{"formula": "near-interface hydrogen interstitial in SiO2/4H-SiC(1-100)", "case": "2.9 Å into the 4H-SiC from interface 1, bonded to 1 C + 1 Si at charge +1, bonded to 3 Si at charge -1", "xc": "DFT-HSE06", "remark": "one site in one model", "total spin moment in charge state 0 [μ_B]": 1, "shortest bond length of the H atom, to C, charge state 0 [Å]": 1.085, "IAO atomic charge of H for the defect in charge state 0 [e]": 0.14, "largest Hirshfeld-projected spin on any one atom, an Si atom, charge state 0 [μ_B]": 0.40}